PBE+D3(BJ) predicts that magnesium sulfide (MgS) in F$\bar{4}$3m (ε_[111] = +0.75%, uniaxial) (remark: doubtful: the differences between the cells may be largely numerical noise or rounding) has a lowest optical phonon at the zone centre (negative if imaginary) of 342.2 cm⁻¹.